DFT results

formula, symmetry, case, method, remark, result, experimental value
fluorite cadmium difluoride (111) surface, -, 9.5 Å slab, DFT (PBE), -, ionization energy 8.28 eV, "CdF2 (Fm-3m): ionisation energy = 11.7 eV (photoemission threshold, Ar-sputtered and annealed surface, UPS)"
rock-salt CsCl, Fm-3m, "(110) surface, 7.5 Å film", DFT (PBEsol), doubtful: it includes the strain energy of another functional's geometry, surface energy 0.21 J/m2, -
Ga3PAs2, Imm2, "(010) surface, 17.8 Å film", DFT (r2SCAN), -, ionization energy 5.23 eV, -
ZrTiSi4, F222, "Hf substituting for Zr, 25% Hf", optB88-vdW, -, density of states within about 0.4 eV of the Fermi level 0.354 states/eV per atom, -
LiAgCl2, R3m, "Mg substituting for Ag, 25% Mg", DFT (PBE), "doubtful: the moment doesn't fit the electron count, so bands are partly filled on this k-mesh", net spin moment of the cell 0.522 μB; largest spin moment on one atom 0.105 μB, -
ordered Sn0.625Si0.25Ge0.125, I-42m, -, DFT (PBE), doubtful: it includes the strain energy of another functional's geometry, energy of mixing from SiGe3 and Sn3Si in the P-4m2 structure 6.506 meV/atom, -
Co2PdNi2 (110) surface, I4mm, 7.1 Å slab, DFT (r2SCAN), -, net moment 1.15 μB/atom, -
HfPtSe2Te2, P3m1, "point defect Sb_Te (next to 3 Pt), 1/8 substitution", rVV10, -, density of states within about 0.4 eV of the Fermi level 0.333 states/eV per atom, -